Computed values

Compound & Symmetry & System & Functional & Remark & Result \\
\hline
gaseous IrHCl⁺ & - & triplet, cation of: chlorohydridoiridium & ωB97M-V//ωB97X-D3(BJ) & the singlet is spin-contaminated, so the true gap is probably about twice this & electronic energy of the singlet state with respect to the triplet state 0.28 eV \\
Al/F co-substituted tetragonal Hf$_{0.5}$Zr$_{0.5}$O$_2$ of space group P42/nmc, with Al on 3.12% of cation sites and F on 1.56% of anion sites & - & fully relaxed Zr$_{16}$Hf$_{15}$AlO$_{63}$F supercell, one special quasi-random structure & DFT (LDA) & the same calculation in r2SCAN+rVV10 missed its lab check; functionals disagree widely & mean static dielectric constant at fixed strain 41.8; minimum principal value of the static relative permittivity tensor at fixed strain 20.3; intermediate principal value of the clamped static dielectric tensor 50.6; highest principal static k value at fixed strain 54.4 \\
phosphosilicate glass (PSG) with P:Si = 1:8 (Si$_{32}$P$_4$O$_{74}$ model) & - & reaction Si-O + HBr → Si-Br + H-O of one molecule with one Si-O bond, scission of a representative 1.61 Å bond, with 4 O around the attacked silicon and 2 Si subtending 158° at the leaving oxygen & PBE0-D3(BJ) on r2SCAN+rVV10 geometries & the same calculation in r2SCAN+rVV10 missed its lab check on reaction energies; the glass is a bond-switching model & ΔE$_{rxn}$ (vs. free molecule + empty glass, negative = favourable) 0.64 eV \\
CCN* on Co/Si-terminated CoSi(100) & - & - & optB88-vdW//rev-vdW-DF2 & the same calculation in rev-vdW-DF2 missed its lab check & formation energy referenced to gas-phase CH$_4$, NH$_3$ and H$_2$ 4.14 eV \\
a free-standing (001) film of 4 cation layers cut from monoclinic (P21/c) HfO2 & - & with 2 H2O taken up on each face per 26 Å² cell & r2SCAN on r2SCAN+rVV10 geometries & not checked against measurements; sensitive to the arrangement of H & absolute vacuum-level difference between the two surfaces 0.01 eV \\
NH$_2$- and H-covered (10$\bar{1}$0) face of GaN (one NH$_2$ on each topmost gallium, one H on each topmost nitrogen) & - & etch step *NH + HCl(g) → Cl (on 1 Ga) + *NH-H (HCl splitting its H-Cl bond), lateral cell size: 0.99 nm² & r2SCAN+rVV10 & the saddle covers only a later part of the step & N-H distance at the transition state (a bond that the reaction forms) 1.02 Å; chlorine–hydrogen separation in the transition state for the bond that breaks 2.03 Å \\
the reaction Rh(CH2CHCH2)* → Rh(CH2CHCH)* + H* on Si-terminated MnP-type RhSi(011) (axes b < a < c) & - & - & harmonic transition-state theory on rev-vdW-DF2 & this method missed its lab check on barriers; the barrier may be too low, as DFT didn't follow the whole path & log10 of the forward rate coefficient in s⁻¹ at 200 °C 1.1; log10 of the forward rate coefficient in s⁻¹ at 300 °C 3.1; log10 of the forward rate coefficient in s⁻¹ at 400 °C 4.5; common logarithm of the rate constant of the back reaction in s⁻¹ per site, at 300 °C and unit coverages 8.5 \\
the gas-phase reaction TaF5 + H2 → TaHF4 + HF & - & - & transition-state theory on CCSD(T)//PBE0-D3(BJ) & not checked against measurements; the saddle lies below the separated products & log10 k$_{eff}$ (s⁻¹) per molecule at 100 Pa co-reactant pressure and 200 °C -13.0; log10 k$_{eff}$ (s⁻¹) per molecule at 100 Pa co-reactant pressure and 300 °C -10.0; log10 k$_{eff}$ (s⁻¹) per molecule at 100 Pa co-reactant pressure and 400 °C -7.9 \\
amorphous InGaZnO$_4$ with a low mass density of 5.53 g cm⁻³ & - & O atom (neighbours Ga at 1.82 Å (which has 4 O), Zn at 2.02 Å (5 O), In at 2.08 Å (5 O); 2.38 Å from the defect) at an O vacancy (charge +2; the missing O was bonded to 1 In and 2 Ga; nearest metals In at 2.3 Å, Ga at 2.5 Å, Zn at 2.9 Å, Ga at 3.1 Å and Ga at 3.5 Å), 1 eV broadening, energies calibrated against the measured ZnO peak & r2SCAN with half a core hole & such values missed their lab check; a learned potential made the glass & E$_{onset}$ (O K-edge, σ = 0.25 Mb) 531.67 eV; center of mass of the O K-edge XAS spectrum between 528 and 548 eV 538.48 eV; energy position of peak 1 of 2 in the O K-edge X-ray absorption near-edge structure 535.2 eV; O K-edge XAS peak position (peak 2 of 2) 537.3 eV \\
Si dangling bond (backed by two Si and one O) with P in place of the Si near the interface of Al2O3 on Si(001) & - & 0.6 Å deep in Si, interface 2, bottom Si(001)/Al$_2$O$_3$ interface & HISS & one site in one model; not checked against measurements & passivation reaction energy (negative if exothermic) exchanging atoms with black P and Si (Fermi level at mid-gap of Si) -0.80 eV \\
CH$_2$N(ads) → CH$_2$(ads) + N(ads) on the Mo(110) surface & - & - & harmonic transition-state theory on r2SCAN+rVV10//rev-vdW-DF2 & the same calculation in rev-vdW-DF2 missed its lab check on barriers & log10 of the forward rate coefficient in s⁻¹ at 200 °C 3.9; log10 of the forward rate coefficient in s⁻¹ at 300 °C 5.6; log10 of the forward rate coefficient in s⁻¹ at 400 °C 6.7; common logarithm of the rate constant of the back reaction in s⁻¹ per site, at 300 °C and unit coverages -2.9 \\
gaseous MoO(OH)2 & - & name: dihydroxooxomolybdenum & binary-encounter-Bethe (BEB) theory on Hartree-Fock orbitals with an ωB97M-V threshold & not checked against measurements; Hartree-Fock's electronic state may differ from DFT's; a ground state's spin is unsure & 10 eV total electron ionisation (EI) cross-section 0.0913 Å²; 12 eV total electron ionisation (EI) cross-section 0.265 Å²; 15 eV total electron ionisation (EI) cross-section 0.778 Å²; 20 eV total electron ionisation (EI) cross-section 2.48 Å²; 30 eV total electron ionisation (EI) cross-section 5.24 Å²; 50 eV total electron ionisation (EI) cross-section 7.80 Å² \\
calcium–rubidium neutral-atom pair in isolation & - & spin-polarized (unrestricted), lowest state found & scalar-relativistic Hartree-Fock & unlike r2SCAN's & number of excess majority-spin electrons at a distance of 0.9 Å 5; number of excess majority-spin electrons at a distance of 1.1 Å 5; number of excess majority-spin electrons at a distance of 1.2 Å 3 \\
gas-phase DEA pathway from NHBr$_2$ to H plus a NBr$_2$⁻ ion consisting of weakly bound subunits & - & - & ωB97M-V//ωB97X-D3(BJ) & not checked against measurements & thermodynamic energy threshold E$_{thr}$ at 0 K 1.22 eV \\
gas-phase SiH$_2$(NiPr$_2$) fragmentation yielding SiH$_2$ and NiPr$_2$ & - & - & r2SCAN-D4//ωB97X-D3(BJ) & not checked against measurements & bond dissociation energy at 0 K 3.02 eV \\
an isolated pair of neutral Ga and Bi atoms & - & lowest electronic state found, relative to the separate atoms & scalar-relativistic LDA & not checked against measurements; lacks spin-orbit coupling, which matters here & interaction energy at a separation of 1.8 Å 3.464 eV; interaction energy at a separation of 2 Å -0.170 eV; interaction energy at a separation of 2.2 Å -1.527 eV; interaction energy at a separation of 2.4 Å -2.204 eV \\
first transition state in the aqueous cleavage of the Ge-N bond of Ge(OH)3-NHGe(OH)3 (a cluster model of the oxidised surface of a nitride of Ge) by water & - & 3 further explicit waters, in pure water, associative path; at this point: Ge-O forms & ωB97M-V/SMD//B3LYP-D4 & - & Ge-N Wiberg bond order (bond to the leaving group) 0.60; charge of the central Ge in Knizia's intrinsic atomic orbital scheme 1.74 e; q$_{IAO}$(leaving N) -0.89 e; Wiberg bond index of the forming Ge–O bond 0.08 \\
CH$_3$F* → CH$_3$* + F* on the Si-terminated TaSi$_2$(10$\bar{1}$2) surface & - & - & r2SCAN+rVV10//rev-vdW-DF2 & not checked against measurements & energy of reaction with all species adsorbed separately -2.31 eV \\
CuAu$_3$ & Pm$\bar{3}$m, no. 221 & (110) surface orientation, [001] transport direction, no grain boundaries, purely diffuse surface scattering & r2SCAN + a Boltzmann size-effect model & not checked against measurements; its bulk resistivity comes from a calculation that missed its lab check & electrical resistivity at T = 295 K for a square cross-section interconnect line with 5 nm width 26.3 μΩ cm; electrical resistivity at T = 295 K for a square cross-section interconnect line with 10 nm width 15.6 μΩ cm; electrical resistivity at T = 295 K for a square cross-section interconnect line with 20 nm width 10.1 μΩ cm \\
amorphous Al$_2$O$_3$ with 7.2 OH/nm² & - & reaction [C4H12NSi]* + Ru(tmm)(CO)3 → [C4H12NSi]Ru(tmm)(CO)2* + CO (Ru(tmm)(CO)3 = tricarbonyl(trimethylenemethane)ruthenium) at a full inhibitor layer of bis(dimethylamino)dimethylsilane (bound by SiMe2(NMe2)2 + H* → SiC4H12N* + C2H7N; 1.8 per nm²), less one molecule per cell,, 1.11 nm² slab cell, gas phase at 10 Pa & transition-state theory on optB88-vdW//r2SCAN+rVV10 & not checked against measurements; an unconfirmed saddle; one patch of a glass that a learned potential made; the slab has a lower form; with estimated vibrations & log10 of the first-order rate constant for reaction of the adsorbed species, in s⁻¹, at 250 °C -5.8 \\
hexagonal La$_2$O$_3$ & - & oxygen vacancy, 4-fold La-coordinated O site, mean distance 2.39 Å, total magnetic moment 1 μB for q = -1 and 2 μB for q = -2, metastable configuration for q = -1 & DD-r2SCAN & one charge is never the lowest (negative U); the spin is unsure; the host also self-traps holes; such values missed their lab check & vertical optical emission energy, defect to valence band, charge -2 before capture 4.44 eV; vertical photoionization energy for hole emission from charge state -1 6.03 eV \\
W atom at the [1$\bar{2}$10]-axis symmetric tilt grain boundary on the (10$\bar{1}$2) plane of hcp Ru & - & solute coverage of one atom per 0.69 nm² & DFT-r2SCAN & this method missed its lab check & E$_{seg}$ at the most favorable segregation site, relative to a substitutional site in bulk Ru (negative if bound) -0.20 eV \\
amorphous SiO$_2$ with 4.1 OH/nm² & - & reaction Ru(PhEt)(Et-chd) → Ru(PhEt)* + Et-chd (Ru(PhEt)(Et-chd) = (1-ethyl-1,4-cyclohexadiene)(ethylbenzene)ruthenium) at a full inhibitor layer of acetic acid (bound by AcOH + OH* → C2H3O2* + H2O; 3.4 per nm²), less one molecule per cell,, 1.45 nm² periodic slab model & HSE06-D3(BJ)//r2SCAN+rVV10 & not checked against measurements; one patch of a glass that a learned potential made; the separated products may be too high; the slab has a lower form & reaction energy between isolated reactants and isolated products 1.09 eV \\
YCo$_2$Si$_2$ & I4/mmm, no. 139 & after r2SCAN structural relaxation & DFT-r2SCAN & - & ρ₀λ product along a (constant mean free path approximation) 18.4 ×10⁻¹⁶ Ω m²; c-axis ρ₀λ figure of merit in the constant-mean-free-path approximation 10.9 ×10⁻¹⁶ Ω m²; ρλ (constant λ, from direction-averaged σ) 14.9 ×10⁻¹⁶ Ω m² \\
self-trapped holes (a peroxide at charge +2) in amorphous In-Zn oxide (In:Zn = 2:1) & - & charge +2, as a peroxide ion, with O bonded to Zn at 1.97 Å, In at 2.46 Å, and O bonded to In at 2.27 Å, In at 2.37 Å, In at 2.48 Å & DFT-r2SCAN & a learned potential made the glass & length of the O-O bond 1.495 Å; largest harmonic vibrational wavenumber with only the defect atoms free to move 836 cm^-1; mean QTAIM charge of those O atoms -0.71 e \\
defect complex of an oxygen vacancy and an added hydrogen atom near the a-HfO$_2$/a-InGaZn$_4$O$_7$ heterointerface & - & 0.6 Å into the a-InGaZn$_4$O$_7$ from interface 1 & DFT-HSE06 & one site in one model; not checked against measurements & H binding energy at fixed charge state q = +1 (free-atom reference, positive = bound) 3.34 eV \\
clean tungsten (110) surface & - & reaction [C5H7O2]* + MoOF4 → F* + [C5H7O2]MoOF3* at a full inhibitor layer of acetylacetone (enol) (bound by Hacac → C5H7O2* + ½ H2; 2.7 per nm²), 1.48 nm² periodic slab model & optB88-vdW//r2SCAN+rVV10 & not checked against measurements & reaction energy to the adsorbed products, relative to the separated reactants -0.16 eV \\
NH$_2$OH + Si$_2$H$_6$ reaction yielding SiH$_3$(ONH$_2$) + SiH$_4$ in water & - & 1 M in pure H2O, no dissociation, no explicit solvent waters & PBE0-D3(BJ)/SMD//B3LYP-D4 & checked against only a few measurements & ΔG at 25 °C -52.2 kJ mol⁻¹ \\
an N dangling bond (backed by two Si) near the interface of Si3N4 on the polar faces of GaN & - & 3.4 Å into the amorphous Si3N4 from interface 2, the N face, (000-1), of GaN against Si3N4 & DFT-HSE06 & one site in one model; shallow levels aren't counted; the defect moves or rebonds away from this site & thermodynamically stable charge state for E$_F$ at the GaN valence band maximum 1 e; most stable defect charge when the Fermi energy is at the bottom of the GaN conduction band -1 e \\
gaseous Fe(CO)3(CNMe) & - & name: tricarbonyl(methyl isocyanide)iron & r2SCAN-D4//ωB97X-D3(BJ) & not checked against measurements & E(neutral) − E(anion) at the anion's equilibrium geometry 2.80 eV \\
MnP-type NiSi & - & diffusion of nickel-site germanium via nickel vacancies, path: the lowest for long-range travel along one line & DFT-PBEsol & a rival form or path lies close; not checked against measurements & lowest principal component of the activation elastic dipole tensor, transition state minus the orientation average of the ground state (positive if the crystal expands) 2.1 eV; middle principal value of the elastic dipole difference between the transition state and the orientational average of the ground state, positive for expansion 9.0 eV; maximum eigenvalue of the elastic dipole difference P$_{saddle}$ − ⟨P$_{gs}$⟩, with ⟨ ⟩ the average over orientations (positive = expansive) 13.7 eV \\
dissociative electron capture by gaseous CoOF$_2$ to give CoF$_2$⁻ and atomic oxygen & - & - & PBE0-D3(BJ)//ωB97X-D3(BJ) & not checked against measurements & thermodynamic energy threshold E$_{thr}$ at 0 K -0.15 eV \\